amorphous Ga2O3, Ga atom (neighbours O at 1.82, 1.82, 1.85, 2.10 and 2.19 Å; nearest metal Ga at 2.94 Å; 2.52 Å from the defect) at interstitial H (charge +1; as a hydroxyl; nearest metals Ga at 2.5 Å, Ga at 2.5 Å, Ga at 2.6 Å, Ga at 2.8 Å and Ga at 2.8 Å) by LAK on r2SCAN geometries (remark: such values missed their lab check; a learned potential made the glass) => nuclear quadrupole coupling constant C_Q of ⁷¹Ga 29.9 MHz, η (EFG) 0.55
Ga-Zn-O in the amorphous phase (Ga:Zn at. ratio 5:1), Ga atom (bonded to 4 O; 3.88 Å from the defect) at interstitial H (charge -1; as a hydroxyl; nearest metals Ga at 2.3 Å, Zn at 2.4 Å, Ga at 2.6 Å, Ga at 3.1 Å and Zn at 3.2 Å) by HSE06 on r2SCAN geometries (remark: such values missed their lab check; a learned potential made the glass; metals trap two of the electrons) => nuclear quadrupole coupling constant C_Q of ⁷¹Ga 16.7 MHz
Ga-Zn-O in the amorphous phase (Ga:Zn at. ratio 1:1), Ga atom (bonded to 5 O; 3.95 Å from the defect) at an O vacancy holding one H (charge +1; as H on metal; the missing O was bonded to 1 Ga and 3 Zn; nearest metals Zn at 1.9 Å, Zn at 1.9 Å, Ga at 2.0 Å, Zn at 2.4 Å and Zn at 3.7 Å) by r2SCAN meta-GGA (remark: such values missed their lab check; a learned potential made the glass) => nuclear quadrupole coupling constant C_Q of ⁷¹Ga 20.7 MHz, η (EFG) 0.82
InGaZnO₄ in a low-density amorphous state at 5.24 g/cm³, Ga atom (bonded to 4 O; 3.50 Å from the defect) at an O vacancy with one H 3.9 Å away (charge -1; as H on metal; the missing O was bonded to 2 In and 1 Ga; the metals nearest to the vacant site are In at 1.6 Å, In at 2.0 Å, In at 2.9 Å, In at 3.5 Å and Ga at 3.5 Å) by r2SCAN meta-GGA (remark: such values missed their lab check; a learned potential made the glass; metals trap two of the electrons, and in HSE06 such forms are almost never as stable as charge +1) => nuclear quadrupole coupling constant C_Q of ⁷¹Ga -16.3 MHz, η (EFG) 0.28
In-Ga-O in the amorphous phase (In:Ga at. ratio 1:2), Ga atom (bonded to 4 O; 3.13 Å from the defect) at an O vacancy (charge +2; the missing O was bonded to 3 Ga; nearest metals Ga at 1.9 Å, Ga at 2.2 Å, Ga at 2.6 Å, In at 2.8 Å and Ga at 3.1 Å) by LAK on r2SCAN geometries (remark: such values missed their lab check; a learned potential made the glass; includes a lasting rearrangement of the glass) => nuclear quadrupole coupling constant C_Q of ⁷¹Ga 25.2 MHz
amorphous In-Ga-Zn-O (In:Ga:Zn = 2:1:3), Ga atom (bonded to 4 O; 3.29 Å from the defect) at interstitial H (charge -1; as a hydroxyl; nearest metals Zn at 2.4 Å, Ga at 2.4 Å, Zn at 2.4 Å, Zn at 2.7 Å and Ga at 3.1 Å) by r2SCAN meta-GGA (remark: such values missed their lab check; a learned potential made the glass; it may ionize in a larger cell; metals trap two of the electrons, and in HSE06 such forms are almost never as stable as charge +1; the sign means little, as η is near 1) => nuclear quadrupole coupling constant C_Q of ⁷¹Ga 7.4 MHz, η (EFG) 0.92
Ga-Zn-O in the amorphous phase (Ga:Zn at. ratio 2:1), Ga atom (bonded to 4 O; 2.43 Å from the defect) at interstitial H (charge +1; as a hydroxyl; nearest metals Ga at 2.4 Å, Zn at 2.5 Å, Zn at 2.6 Å, Ga at 2.8 Å and Ga at 3.1 Å) by HSE06 on r2SCAN geometries (remark: such values missed their lab check; a learned potential made the glass) => nuclear quadrupole coupling constant C_Q of ⁷¹Ga -19.5 MHz
amorphous In-Ga-Zn oxide (In:Ga:Zn = 1:2:1), Ga atom (bonded to 5 O; 2.92 Å from the defect) at an O vacancy with one H 2.3 Å away (charge -1; as H on metal; the missing O was bonded to 1 In, 2 Ga and 1 Zn; the metals nearest to the vacant site are Ga at 1.6 Å, In at 1.7 Å, Ga at 2.5 Å, Zn at 2.6 Å and In at 3.7 Å) by LAK on r2SCAN geometries (remark: such values missed their lab check; a learned potential made the glass; metals trap two of the electrons, and in HSE06 such forms are almost never as stable as charge +1) => nuclear quadrupole coupling constant C_Q of ⁷¹Ga 11.2 MHz
amorphous In-Ga-Zn-O (In:Ga:Zn = 1:4:1), Ga atom (bonded to 5 O; 3.96 Å from the defect) at an O vacancy (charge +2; the missing O was bonded to 3 Ga; nearest metals Ga at 1.6 Å, Ga at 2.3 Å, Ga at 3.0 Å, Ga at 3.2 Å and Ga at 3.3 Å) by LAK on r2SCAN geometries (remark: such values missed their lab check; a learned potential made the glass; includes a lasting rearrangement of the glass) => nuclear quadrupole coupling constant C_Q of ⁷¹Ga -22.3 MHz
In-Ga-O in the amorphous phase (In:Ga at. ratio 1:5), Ga atom (bonded to 4 O; 3.36 Å from the defect) at an O vacancy (charge +2; the missing O was bonded to 3 Ga; nearest metals Ga at 2.0 Å, Ga at 2.0 Å, Ga at 2.3 Å, Ga at 2.8 Å and Ga at 3.0 Å) by r2SCAN meta-GGA (remark: such values missed their lab check; a learned potential made the glass) => nuclear quadrupole coupling constant C_Q of ⁷¹Ga -15.5 MHz, η (EFG) 0.29
amorphous In-Ga-Zn oxide (In:Ga:Zn = 1:1:2), Ga atom (bonded to 4 O; 3.04 Å from the defect) at an O vacancy (charge +2; the missing O was bonded to 1 Ga and 2 Zn; nearest metals Zn at 2.4 Å, Zn at 2.5 Å, Ga at 3.0 Å, Zn at 3.1 Å and Ga at 3.3 Å) by HSE06 on r2SCAN geometries (remark: such values missed their lab check; a learned potential made the glass; the sign means little, as η is near 1) => nuclear quadrupole coupling constant C_Q of ⁷¹Ga 18.6 MHz
In-Ga-O in the amorphous phase (In:Ga at. ratio 1:1), Ga atom (bonded to 5 O; 2.59 Å from the defect) at interstitial H (charge -1; as a hydroxyl; nearest metals Ga at 2.6 Å, In at 2.7 Å, In at 2.9 Å, In at 2.9 Å and Ga at 2.9 Å) by r2SCAN meta-GGA (remark: such values missed their lab check; a learned potential made the glass; metals trap two of the electrons, and in HSE06 such forms are almost never as stable as charge +1) => nuclear quadrupole coupling constant C_Q of ⁷¹Ga -9.7 MHz, η (EFG) 0.17
amorphous In-Ga-Zn-O (In:Ga:Zn = 1:3:2), Ga atom (bonded to 4 O; 3.78 Å from the defect) at interstitial H (charge -1; as H on metal; nearest metals In at 1.9 Å, Ga at 1.9 Å, Zn at 2.0 Å, Ga at 3.1 Å and Ga at 3.3 Å) by LAK on r2SCAN geometries (remark: such values missed their lab check; a learned potential made the glass; usually not the lowest form at this charge) => nuclear quadrupole coupling constant C_Q of ⁷¹Ga -22.7 MHz
amorphous In-Ga-Zn-O (In:Ga:Zn = 2:1:2), Ga atom (bonded to 4 O; 3.36 Å from the defect) at interstitial H (charge -1; as H on metal; nearest metals Ga at 1.6 Å, Ga at 1.9 Å, Zn at 3.1 Å, In at 3.1 Å and Ga at 3.4 Å) by HSE06 on r2SCAN geometries (remark: such values missed their lab check; a learned potential made the glass; usually not the lowest form at this charge; includes a lasting rearrangement of the glass) => nuclear quadrupole coupling constant C_Q of ⁷¹Ga -20.0 MHz